Calculated properties

1T-HfS2 (P-3m1), Se on S's site, with the pure elements as reservoirs by HSE06 (remark: not checked against measurements) -> formation energy with the Fermi level at midgap 0.39 eV, most stable charge state with the Fermi level at midgap 0.00 e, ΔE_f(q = 0) with the Fermi energy at the VBM 0.39 eV